Ca4MgAg (space group P4/mmm), Li substituting for Ag, 1 in 4 by r2SCAN => a 3.827 angstrom, lattice constant c 13.71 angstrom, average distance from the dopant site to its 8 nearest neighbors 3.315 angstrom, change in average atomic volume 1.519 %
CTi2 (space group I41/amd), point defect O_C, 1 of 8 replaced by r2SCAN => a 6.065 angstrom, lattice constant c 8.613 angstrom, average distance from the dopant site to its 6 nearest neighbors 2.100 angstrom, change in average atomic volume -1.065 %
MoN2Na4O2 (space group P-1), point defect F_O (4-fold site), 1 of 8 replaced by LDA (remark: doubtful: it includes the strain energy of another functional's geometry) => substitution energy 0.58 eV
AuPt3Sb8 (space group R-3), (0001) surface plane, film thickness 11.3 Å by PBEsol => E_vac − E_F 4.37 eV
CdF2 (space group P42/mnm), (110) surface plane, film thickness 14.5 Å by HSEsol+SOC => VBM depth below vacuum 9.47 eV; vs experimental value: CdF2 (Fm-3m): ionisation energy = 11.7 eV (photoemission threshold, Ar-sputtered and annealed surface, UPS)
Ag2CaGeS4 (space group I222) by r2SCAN => directional harmonic mean hole mass ⟨1/m_h*⟩⁻¹ 0.411 m_0
Nb8Rh (space group I4/mmm), neutral point defect V_Nb (next to 13 Nb and 1 Rh), 27-atom supercell by HSE06 => DOS within ~0.4 eV of E_F 0.718 states/eV per atom
Ba4BiI5 (space group Immm) by r2SCAN+SOC (remark: doubtful: it includes the strain energy of another functional's geometry) => ΔH_f -1.98 eV/atom